r²SCAN gives AgCrRh2 (P4/mmm) (remark: doubtful: a missing or small moment may come from starting with too little spin, or none) a density of states within about 0.2 eV of the Fermi level of 0.961 states/eV per atom, a shear modulus (Hill average) of 76.74 GPa, a Young's modulus (Hill average) of 203.9 GPa, an elastic constant C11 of 383.3 GPa, an elastic constant C12 of 92.30 GPa and an elastic constant C13 of 146.5 GPa.

PBEsol predicts that HfPdRuGa (F4̄3m) has a density of states within about 0.2 eV of the Fermi level of 0.650 states/eV per atom, a mean Fermi velocity of 4.128 10⁵ m/s, an elastic constant C11 of 173.7 GPa, an elastic constant C12 of 206.7 GPa and an elastic constant C44 of 77.50 GPa.

PBEsol gives Mn₆GaGe (P4/mmm) (remark: not the ground state) a density of states within about 0.2 eV of the Fermi level of 1.218 states/eV per atom, a spin polarisation near the Fermi level of 50.94 %, a largest spin moment on one atom of 1.618 μB, a magnetocrystalline anisotropy (positive for an easy axis) of 0.136 meV/atom, a magnetocrystalline anisotropy per volume (positive for an easy axis) of 1.879 MJ/m³ and an orbital moment of the most magnetic element of 0.015 μB.

PBEsol predicts that CaAlGe (P6̄m2) (at the lattice parameters of BaAlGe) has a density of states within about 0.2 eV of the Fermi level of 0.456 states/eV per atom and a mean Fermi velocity of 6.193 10⁵ m/s.